| formula | symmetry | method | result |
|---|---|---|---|
| tetragonal Ti3Ge2 | #127 | DFT-r2SCAN | d_NN(Ge–Ge) 2.55 angstrom; d_NN(Ti–Ge) 2.58 angstrom |
| Cs5InPb8 | R-3m | DFT-r2SCAN | d_NN(Pb–Pb) 3.03 angstrom; d_NN(In–Pb) 3.15 angstrom; d_NN(Cs–Pb) 3.83 angstrom |